Computed values

Within evGW0@r2SCAN, Au2CdSiS3Se (Cm) is found to have a calculated band gap of 1.79 eV.